First-principles data

When a cubic Fe4N (110)/cubic La2Hf2O7 (110) stack is calculated with r2SCAN+rVV10 (remark: this method failed a lab check: work of separation), the interfacial work of separation is 1.47 J/m^2. We ran r2SCAN+rVV10 on Pt (111)/calcite-structured MgCO3 (10−14) and found that its metal–substrate distance is 2.45 angstrom. When cubic ZnGa2O4 (110) covered by cubic Ag3PO4 (110) is calculated with r2SCAN+rVV10 with HSE06 band edges, the valence band step from ZnGa2O4 to Ag3PO4 is 0.78 eV and the conduction band step from ZnGa2O4 to Ag3PO4 is -1.87 eV. When a hexagonal NiSb (10-11)/tetragonal TiAl (110) stack is calculated with r2SCAN+rVV10, the interfacial work of separation is 3.20 J/m^2, the minimum atom–atom distance between film and substrate is 2.43 angstrom and the Φ(NiSb) − Φ(TiAl) is 0.26 eV.